HfZrS4, sheet / LDA / calculated band-gap energy 1.1 eV
Mg3SSe2 in I-4m2 / LDA / calculated band-gap energy 2.4 eV